DFT results

Q: What does r2SCAN+rVV10 give for La-doped tetragonal (P42/nmc) HfO₂ with La on 12.5% of cation sites and compensating vacancies on 3.12% of O sites (epitaxial constraint: polar phase (111), biaxial strain +2%, orientation of lowest energy for this phase, 1 SQS, Hf₂₈La₄O₆₂) (remark: not checked against measurements; the tetragonal cell is distorted, and is tetragonal only on average)?
A: The average high-frequency dielectric constant ε∞ is 4.65.

Task: estimate the r2SCAN+rVV10 result for a free-standing (0001) film of 3 cation layers cut from wurtzite (P63mc) AlN (2×2 cell, with 3 × (F⁻ added on the positive face and H⁺ added on the negative face) per 33 Å² cell) (remark: the same calculation in HSE06 missed its lab check; sensitive to the arrangement of H; the k-mesh can miss a band edge).
Answer: IP (bulk VBM, P⁺ surface) 9.24 eV and bulk-based ionization potential (IP) of the negative polar face 4.59 eV

Task: estimate the DFT-PBEsol result for antisite disorder in Rh2Si (space group Pnma) (long-range order parameter 0.74, where 1 is ordered and 0 random) (remark: the perfect host distorts too).
Answer: typical Si–Si nearest-neighbor distance 2.79 Å, typical interatomic distance from silicon to the closest rhodium atom 2.37 Å and typical Rh–Rh nearest-neighbor distance 2.66 Å

Task: estimate the HSE06 on r2SCAN geometries result for an In atom (bonded to 5 O at 2.08 to 2.20 Å) in In-Ga-O in the amorphous phase (In:Ga at. ratio 1:5) (non-defective cell, melt-quench realization 1) (remark: such values missed their lab check, which had only other elements; a learned potential made the glass).
Answer: C_Q(¹¹⁵In) 339 MHz

Q: What does ωB97M-V//ωB97X-D3(BJ) give for gas-phase elimination of an atomic chlorine anion from TeO₂Cl₂⁻ to leave TeO₂Cl (remark: not checked against measurements)?
A: The dissociation energy D_0 is 2.13 eV.

Q: What does DFT (LDA) give for Ti-substituted ZrO₂ (monoclinic, P21/c) with a Ti cation fraction of 6.25% (epitaxial constraint: polar phase (001), biaxial strain +2%, orientation of lowest energy for this phase, 1 SQS, Zr₃₀Ti₂O₆₄) (remark: not checked against measurements)?
A: The energy above the polar Pca2_1 film is -71.8 meV per formula unit.

Task: estimate the rev-vdW-DF2 result for an adlayer of Cl* on ScSi(010) (Sc/Si termination, c < a < b) (in-plane cell area 1.16 nm²) (remark: not checked against measurements; the program warned about an electronic state).
Answer: average formation energy per adsorbate with respect to Cl₂ gas, 0.9 adsorbates/nm² -3.42 eV, average formation energy per adsorbate with respect to Cl₂ gas, 3.4 adsorbates/nm² -3.37 eV, average formation energy per adsorbate with respect to Cl₂ gas, 5.2 adsorbates/nm² -3.20 eV, average formation energy per adsorbate with respect to Cl₂ gas, 6.9 adsorbates/nm² -3.09 eV and average formation energy per adsorbate with respect to Cl₂ gas, 7.7 adsorbates/nm² -2.92 eV

Q: What does r2SCAN+rVV10 give for the band of the N-C stretch of CH3 bonded to N (the 3rd highest in wavenumber of 3 such; 2 modes per cell) at the reacting site after the step N-H* + Hf(NEtMe)4 → N-Hf(NEtMe)3* + HNEtMe on (0001) face of beta-Si₃N₄ carrying 6.0 NH₂ sites and 6.0 NH sites per nm² (in-plane cell area of 1.5 nm²) (remark: not checked against measurements; the product may have lower forms)?
A: The infrared intensity per cell for polarization perpendicular to the surface is 2.7 km/mol.

Task: estimate the PBE0-D3(BJ) on r2SCAN+rVV10 geometries result for the reaction Si-Si + HF → Si-F + H-Si of one molecule with one Si-Si bond in amorphous SiO_x network with stoichiometry x = 1.75 (represented by Si₄₀O₇₀) (average of 3 typical bonds) (remark: the same calculation in r2SCAN+rVV10 missed its lab check on reaction energies; the glass is a bond-switching model; many such bonds gave no path).
Answer: energy of the product minus that of the free molecule plus the empty glass -0.68 eV

Q: What does DFT (r2SCAN) give for an O atom (bonded to 3 In and 1 Ga; 2.81 Å from the defect) at an O vacancy holding two H (charge 0; as two H on metals; the missing O was bonded to 1 In and 3 Zn; nearest metals Zn at 1.9 Å, Zn at 1.9 Å, In at 2.1 Å, Zn at 2.2 Å and In at 3.6 Å) in amorphous In-Ga-Zn oxide (In:Ga:Zn = 5:1:6) (remark: not checked against measurements; a learned potential made the glass; with the core hole its sign may differ)?
A: The ΔEB(O 1s, initial state) with respect to the pristine-film O average is 0.60 eV and the O 1s binding energy shift in the initial-state approximation, relative to the same atom without the defect is -0.02 eV.

Q: What does LC-ωPBE give for an N(Al)3 dangling-bond defect near the Al₀.₂₅Ga₀.₇₅N(0001)/Al₂O₃ interface (1.1 Å into the Al0.25Ga0.75N from interface 2, the N face, (000-1), of Al0.25Ga0.75N against Al2O3, total charge 0, reaction: N• + H2 → N-H + H) (remark: one path at one site in one model; the start was held apart, and is no minimum; the H2 is bound to the site; the released atom ends up bonded, not free; not checked against measurements)?
A: The EIS − E(DB⁰) − E(H₂, gas) is 0.72 eV.

Task: estimate the DFT (r2SCAN) result for an O vacancy with added H near the interface of amorphous Al2O3 on amorphous InGaZnO4 (1.6 Å into the amorphous InGaZnO4 from interface 2) (remark: one site in one model; includes a wider rearrangement of the stack; not checked against measurements).
Answer: E_bind of H (isolated-atom reference, positive = stable against loss of the atom), same charge +1 with and without the atom 3.22 eV

Q: What does RPBE//r2SCAN+rVV10 give for the reaction Ti(CH3)* + F* + Al(CH3)3(g) → Ti(CH3)2* + AlF(CH3)2(g) at a top Ti atom (originally bonded to 4 O and 2 F) on fluorinated anatase TiO2(101), with 10.3 F per nm² (1.16 nm² cell) (remark: not checked against measurements; a state may be metastable)?
A: The ligand-uptake reaction energy is 0.75 eV.

Task: estimate the PBEsol on HSE06 geometries result for a Fe dopant on a Si site (Fe_Si) in 4H-carborundum (4H polytype, charge -2, spin 2, on the hexagonal site of Si, about Cs symmetry, nucleus: Si with 4 C at 1.82 to 1.91 Å, 3.07 Å from the atom with the most spin, mean of 3 alike) (remark: sensitive to the k-mesh).
Answer: Voronoi spin population of the atom 0.029 electrons

Task: estimate the HISS result for an N dangling bond (backed by two Si) near the interface of Si₃N₄ on the polar faces of Al₀.₂₅Ga₀.₇₅N (5.2 Å into the amorphous Si3N4 from interface 1, the metal face, (0001), of Al0.25Ga0.75N against Si3N4, total charge 0, reaction: N• + H2 → N-H + H) (remark: one path at one site in one model; not checked against measurements).
Answer: EIS − E(DB⁰) − E(H₂, gas) 0.38 eV, ΔETS vs. DB⁰ + H₂(g) 1.16 eV, relative energy of the final state (zero: separated neutral dangling bond and H₂ gas molecule) 0.20 eV and ΔE(∞), reactants and products each at infinite separation 0.03 eV

Task: estimate the r2SCAN+rVV10 result for the reaction GeH4(g) → GeH3* + H* (dissociative adsorption; GeH3 goes to the N atom and H to the Ga atom) at two bonded surface atoms (bare Ga and bare N) on clean GaN(10-10) (1.32 nm² cell).
Answer: zero-point energy correction to the activation energy from the adsorbed state 0.00 eV, ΔE_ZPE of the TS with respect to the separated reactants 0.02 eV, zero-point energy correction to the adsorption energy before reaction 0.03 eV and ZPE contribution to the overall reaction energy, from the separated reactants to the product 0.05 eV

Task: estimate the ωB97M-V//ωB97X-D3(BJ) result for gaseous InMe2(CH2tBu) (name: dimethyl(neopentyl)indium) (remark: not checked against measurements).
Answer: first vertical ionization energy 8.57 eV, first adiabatic ionization energy 7.57 eV, electron affinity (adiabatic) 0.28 eV and VDE of the anion 1.02 eV

Q: What does r2SCAN+rVV10 give for the reaction Si-C + H2O → Si-OH + H-C of one molecule with one Si-C bond in a-SiC:H (42 at.% H, Si₄₀C₄₄H₆₀) (at one 1.88 Å bond picked as typical, with the attacked Si bonded to 4 C, and the leaving C to 2 H and 2 Si at angles of 107°, 108° and 111° to the bond, at the transition state) (remark: the glass is a bond-switching model)?
A: The imaginary-mode wavenumber with the rest of the host held rigid is 832 cm^-1, the Si–C distance (attacked atom to leaving atom) is 2.24 Å, the Si–O distance (attacked atom to the molecule's O) is 2.00 Å, the separation between the incoming molecule's O and the transferred H is 1.29 Å and the interatomic distance between the departing C and the migrating H is 1.27 Å.

Q: What does LDA on r2SCAN+rVV10 geometries give for a free-standing (110) film of 10 cation layers cut from rock salt (Fm-3m) MgO (2×2 cell, with 1 H2O taken up on each face per 50 Å² cell) (remark: not checked against measurements)?
A: The energy relative to the bulk rock salt (Fm-3m) phase and free H2O at 0 K is 255.3 meV per cation.

Q: What does ωB97M-V//ωB97X-D3(BJ) give for the gas-phase dissociation TaHF3 → TaHF2 + F (remark: not checked against measurements; a ground state's spin is unsure)?
A: The BDE at 0 K is 6.03 eV.

Task: estimate the r2SCAN-D4/SMD//B3LYP-D4 with no outer waters result for the aqueous conversion of [Ga(C2H8N2)2(H2O)2]³⁺ (octahedral, singlet, ligand bound by 4 amine N) to [Ga(C2H9N2)2(OH)2(H2O)]³⁺ (trigonal bipyramidal, singlet, ligand bound by 2 amine N, protonated at amine N ×2) (balanced by liquid water; ligand, in any protonation state: ethylenediamine) (remark: not checked against measurements).
Answer: standard ΔG at 25 °C 21.9 kJ mol⁻¹

Task: estimate the scalar-relativistic r2SCAN result for an isolated Cr⁰–Fe⁰ atom pair (lowest-energy state found, μ > 0 for Fe(δ+) polarity).
Answer: dipole moment μ at an interatomic distance of 1.1 Å -0.79 D, dipole moment μ at an interatomic distance of 1.2 Å -0.94 D, dipole moment μ at an interatomic distance of 1.3 Å -0.88 D, dipole moment μ at an interatomic distance of 1.4 Å -0.83 D, dipole moment μ at an interatomic distance of 1.5 Å -0.82 D and dipole moment μ at an interatomic distance of 1.6 Å -0.83 D

Task: estimate the LAK ΔSCF on r2SCAN geometries result for an O atom (neighbours Ga at 1.84 Å (which has 4 O), In at 2.12 Å (5 O), In at 2.16 Å (5 O); 3.27 Å from the defect) at an O vacancy holding one H (charge -1; as H on metal; the missing O was bonded to 3 In and 1 Ga; nearest metals Ga at 1.5 Å, Zn at 1.9 Å, Ga at 2.2 Å, Zn at 3.2 Å and Ga at 3.3 Å) in non-crystalline InGaZnO₄ (remark: not checked against measurements; a learned potential made the glass; metals trap two of the electrons, and in HSE06 such forms are almost never as stable as charge +1; without the cell's charged background, about 0.2 eV higher per unit of positive charge).
Answer: O 1s BE shift vs. mean O BE of the defect-free film -0.05 eV

Task: estimate the HSE06 on r2SCAN geometries result for the IDB* configuration of the (11-20) inversion domain boundary in beryllium monoxide (space group No. 186) (periodic images 30 Å apart) (remark: not checked against measurements).
Answer: computed band-gap shrinkage 0.063 eV, VBM shift relative to the perfect crystal 0.058 eV, CBM shift relative to the perfect crystal -0.004 eV and computed reference band gap, defect-free bulk 9.564 eV

Q: What does DFT (r2SCAN) give for a La dopant on a Hf site (La_Hf) in m-hafnium(IV) oxide (charge state -1)?
A: The QTAIM charge of a single Hf atom 3.6 Å away from the defect centre is 2.64 e, the QTAIM charge of a single O atom 3.6 Å away from the defect centre is -1.31 e, the QTAIM charge of a single O atom 4.3 Å away from the defect centre is -1.29 e and the QTAIM charge of a single O atom 4.6 Å away from the defect centre is -1.35 e.

Q: What does optB88-vdW//rev-vdW-DF2 give for Ru(EtCp)(dmpd) adsorbed on Ru(0001) precovered with 10.1 H per nm² (1.59 nm² cell, dmpd: 2,4-dimethylpentadienyl) (remark: the same calculation in rev-vdW-DF2 missed its lab check on clean surfaces; the search may have missed a lower arrangement of the layer)?
A: The adsorbate binding energy (negative = attractive) is -1.44 eV and the change in E_ads with respect to the pristine surface (positive = less strongly bound) is 0.06 eV.

Q: What does RPBE//rev-vdW-DF2 give for PH₂_ads → PH_ads + H_ads on aluminum-terminated theta-phase CuAl₂(001)?
A: The activation energy (Ea) relative to the adsorbed reactant state is 0.54 eV.

Task: estimate the PBE0-D3(BJ)/SMD//B3LYP-D4 with 12 explicit outer waters result for the deprotonation of [Ru(NH₃)₃(H₂O)₃]²⁺ in water to give [Ru(NH₃)₃(OH)(H₂O)₂]⁺ and H⁺ (remark: the same calculation in ωB97M-V/SMD missed its lab check; the method's mean absolute error on like measurements is 2.2 log units).
Answer: pKa (25 °C) 8.3

Task: estimate the ωB97X-D3(BJ) result for the gas-phase protolysis SiCl(CH3)3 + HCOOH → SiCl(CH3)2(OCHO) + CH4.
Answer: internuclear separation of the reacting Si–C bond in the first reactant 1.86 Å, BO_Mayer(Si–C) of the reacting bond in reactant 1 1.15, Hirshfeld stockholder charge of the first reactant's silicon atom 0.39 e, d(H–O) of the reacting bond in the second reactant 0.97 Å and second-reactant Mayer bond order for the H–O bond that undergoes reaction 0.95

Task: estimate the hybrid DFT (HSE06) result for V_O in an W(110)/a-SiO₂/W(110) stack with 1.8 extra O atoms per nm² (within the amorphous SiO₂ layer, d = 9.8 Å from the electrode's outermost plane, interface 2, 2 Si neighbours, 8.8×10¹³ cm^-2) (remark: one site in one model; not checked against measurements).
Answer: E_f(EF,electrode) relative to molecular O₂ 5.09 eV, energy cost of moving oxygen from this site to an interstitial site deep in the electrode (negative when favourable) 5.95 eV and energy to move O from this site to the nearer interface (negative if favorable) 1.29 eV

Task: estimate the hybrid DFT (HSE06) result for Fe on Zr's site in monoclinic ZrO2 (space group P21/c) (charge +2, spin 3, about C1 symmetry, nucleus: O with 1 Fe at 1.80 Å and 2 Zr at 2.18 to 2.21 Å, 1.8 Å from the atom with the most spin).
Answer: Fermi contact hyperfine coupling a_iso of ¹⁷O -4.86 MHz, ¹⁷O anisotropic hfi parameter (A∥ − a)/2 -3.40 MHz, ¹⁷O quadrupole coupling constant -4.95 MHz, quadrupolar asymmetry parameter ηQ 0.24, Voronoi spin population of the atom 0.131 electrons and Ns↑ − Ns↓ in the atom's PAW sphere 0.004 electrons

Task: estimate the PBE0-D3(BJ)//ωB97X-D3(BJ) result for gaseous GaCl2I (name: dichloroiodogallium) (remark: not checked against measurements; probably a little low, as the bonds to iodine come out too short).
Answer: vertical EA 0.73 eV and VDE of the anion 3.12 eV